Simulation summary

SiO2 (amorphous, dried, strained exposed Si, 1.4 free OH/nm²), methylsilane adsorbed, slab cell with a surface area of 1.45 nm² by transition-state theory on r2SCAN+rVV10 (remark: not checked against measurements; one patch of a glass that a learned potential made; the slab has a lower form) => molecular desorption activation energy from the local Arrhenius slope at 250 °C 0.30 eV, log₁₀ of the Arrhenius prefactor for desorption of the intact molecule, in s⁻¹, at 250 °C 15.1, log10 of the molecular desorption rate constant in s⁻¹ at 150 °C 11.5, log10 of the molecular desorption rate constant in s⁻¹ at 250 °C 12.2, log10 of the molecular desorption rate constant in s⁻¹ at 350 °C 12.7, log10 of the molecular desorption rate constant in s⁻¹ at 450 °C 13.0